According to r²SCAN, neutral selenium on the tellurium site in monoclinic Mo$_{2}$Se$_{3}$Te in No. 6 (supercell of 24 atoms) has a N(E) within ~0.4 eV of E$_{F}$ of 0.257 states/eV per atom.
According to GGA-PBEsol, Cu substituting for Ni in UNi2P2 in I4/mmm (1 in 10) has a near-E$_{F}$ spin polarization of 38.17 %.
According to SCAN+rVV10, a lead-for-gallium substitution in tetragonal In$_{3}$GaN$_{4}$ in No. 115 (site fraction 1/8) (remark: doubtful: it includes the strain energy of another functional's geometry) has a substitution energy E$_{sub}$ of 2.82 eV.
According to vdW-DF-C09, orthorhombic KSrBr$_{3}$ in No. 63 (remark: doubtful: it includes the strain energy of another functional's geometry) has a formation energy per atom of -2.38 eV per atom.
According to GGA-PBEsol, the cubic TiTaNbRh (110) surface in No. 216 (t$_{film}$ = 6.7 Å) has a surface energy σ of 2.54 J m⁻².
At the r²SCAN level, a neutral S-on-P antisite in Cu3PS4 in P-43m (32-atom cell) shows an average outward displacement of the defect's nearest neighbors of 0.227 Å and a displacement d$_{max}$ of the most displaced host atom of 0.227 Å.
At the r²SCAN level, Cs2PtBi2 in Cmcm shows a formation energy per atom of -0.49 eV per atom.
According to HSE06+D3(BJ), an yttrium-for-hafnium substitution in monoclinic hafnium triselenide in No. 11 (site fraction 1/8) has a calculated largest gap near E$_{F}$ of 0.683 eV and a calculated energy separation between the highest filled and lowest empty states of 0.000 eV. In the lab, undoped HfSe3 (ZrSe3 type, P21/m) shows an optical gap of 1.02 eV (diffuse reflectance spectroscopy).
At the r²SCAN level, tetragonal AuO in No. 88 shows a calculated electronic band gap of 0.52 eV.
According to GGA-PBEsol, a lead-for-yttrium substitution in tetragonal yttrium disilicide (site fraction 1/10) has a substitution energy E$_{sub}$ of 3.65 eV.
At the MACE-MPA-0 (machine-learned potential) level, tetragonal Ti$_{5}$Cr$_{3}$N$_{8}$ in No. 99 shows a G$_{H}$ of 112.6 GPa, a VRH-averaged elastic modulus E of 287.3 GPa, a stiffness matrix element C11 of 399.1 GPa, a stiffness matrix element C12 of 203.4 GPa, a stiffness matrix element C13 of 87.27 GPa and a stiffness matrix element C33 of 383.6 GPa.
At the r2SCAN+rVV10 level, the (010) surface of Ti3V2C5 in C2/m (4.2 Å film) shows a surface energy σ of 2.05 J m⁻².